First-principles data

ScPdNiSi3 (space group C2/m), In substituting for Pd, 1 in 8
functional: r2SCAN+SOC
average DOS within approximately ±0.4 eV of the Fermi level: 0.348 states/eV per atom

YNiCuZn (space group R3m), neutral V_Zn defect, 32-site supercell
functional: r2SCAN meta-GGA
average DOS within approximately ±0.4 eV of the Fermi level: 0.536 states/eV per atom

Sr2Pd4Zn5 (space group Fmmm), In substituting for Zn (site 3 of 3), 1 in 15
functional: r2SCAN meta-GGA
average DOS within approximately ±0.4 eV of the Fermi level: 0.352 states/eV per atom

Nb5W (space group Cmmm)
functional: r2SCAN meta-GGA
average DOS within approximately ±0.4 eV of the Fermi level: 1.169 states/eV per atom

Sc₄RuInGa₂ (space group R3̄m), neutral V_Ga defect, 32-site supercell
functional: r2SCAN meta-GGA
average DOS within approximately ±0.4 eV of the Fermi level: 0.455 states/eV per atom

2Ha-TaSe₂, Zr_Ta defect, dopant: Zr, 4.17%
functional: r2SCAN+D3(BJ)
remark: doubtful: the cells may differ in a second way, such as a distortion that only some of them made, so their differences needn't come from the stated change
average DOS within approximately ±0.4 eV of the Fermi level: 0.542 states/eV per atom

ordered Sr₀.₅Ca₀.₅Bi₃ (space group P4/mmm), Ba_Sr defect, substitution level 1/4
functional: HSE12s
remark: doubtful
average DOS within approximately ±0.4 eV of the Fermi level: 0.489 states/eV per atom

MgTiRh₄Zn₂ (space group P4/mmm), neutral V_Zn defect (site 2 of 2), 32-site supercell
functional: DFT (PBEsol)
average DOS within approximately ±0.4 eV of the Fermi level: 0.511 states/eV per atom

Sc₄SbTe₃ (space group Pmm2)
functional: AM05
average DOS within approximately ±0.4 eV of the Fermi level: 0.660 states/eV per atom

Ag3Cu (space group P-6m2), Pt substituting for Cu, 1 in 9
functional: SCAN+rVV10
average DOS within approximately ±0.4 eV of the Fermi level: 0.276 states/eV per atom

D022 VAl₃, W_Al defect (site 2 of 2), dopant: W, 6.67%
functional: r2SCAN meta-GGA
average DOS within approximately ±0.4 eV of the Fermi level: 0.442 states/eV per atom

Pt₈In₂P (space group Cmmm), Sn_In defect, substitution level 1/6
functional: HSE06 hybrid DFT
average DOS within approximately ±0.4 eV of the Fermi level: 0.307 states/eV per atom

Zr₃Nb₂Ge₃ (space group P6₃/mcm), neutral V_Ge defect, 32-site supercell
functional: r2SCAN meta-GGA
average DOS within approximately ±0.4 eV of the Fermi level: 0.576 states/eV per atom

rock-salt TiN (space group Fm-3m), Ni substituting for Ti, 1 in 16
functional: DFT-LDA
average DOS within approximately ±0.4 eV of the Fermi level: 0.473 states/eV per atom
spin polarisation near the Fermi level: -10.54 %
total spin magnetic moment of the cell: 1.346 μ_B
largest atomic spin magnetic moment: 0.910 μ_B

Pd3Au2In2 (space group R-3m), neutral In vacancy, 28-atom cell
functional: HSE06 hybrid DFT
average DOS within approximately ±0.4 eV of the Fermi level: 0.304 states/eV per atom

HfAg₃ (space group P4/nmm), neutral V_Hf defect, 32-site supercell
functional: DFT (PBEsol)
average DOS within approximately ±0.4 eV of the Fermi level: 0.482 states/eV per atom

Cu₄GaGe (space group Imma), Pt_Cu defect (next to 7 Cu, 4 Ga and 1 Ge), dopant: Pt, 12.5%
functional: r2SCAN+D3(BJ)
remark: doubtful: the cells may differ in a second way, such as a distortion that only some of them made, so their differences needn't come from the stated change
average DOS within approximately ±0.4 eV of the Fermi level: 0.241 states/eV per atom

Mg2ScPd3 (space group P4/mmm), neutral Pd-on-Mg antisite, 24-atom cell
functional: DFT-LDA
average DOS within approximately ±0.4 eV of the Fermi level: 0.443 states/eV per atom

TiNb2Mo4Al (space group R-3m), Re substituting for Mo (14-fold site), 1 in 16
functional: DFT (PBEsol)
average DOS within approximately ±0.4 eV of the Fermi level: 0.930 states/eV per atom

BaYMn₄P₄ (space group P4/mmm), Se_P defect (4-fold site), substitution level 1/16
functional: HSE06 hybrid DFT
average DOS within approximately ±0.4 eV of the Fermi level: 0.354 states/eV per atom
spin polarisation near the Fermi level: -27.04 %
total spin magnetic moment of the cell: 58.85 μ_B
largest atomic spin magnetic moment: 3.694 μ_B

Ti₃NiS₆ (space group P3̄1c)
functional: GFN1-xTB (tight binding)
average DOS within approximately ±0.4 eV of the Fermi level: 1.937 states/eV per atom

NbRu₂Al (space group Fm3̄m), Fe_Ru defect, substitution level 1/16
functional: DFT (PBEsol)
average DOS within approximately ±0.4 eV of the Fermi level: 0.134 states/eV per atom

Ti3TaC (space group C2/m)
functional: SOGGA11
average DOS within approximately ±0.4 eV of the Fermi level: 0.971 states/eV per atom

Ca₅InGa₂ (space group I4/mcm)
functional: HSE06 hybrid DFT
average DOS within approximately ±0.4 eV of the Fermi level: 0.530 states/eV per atom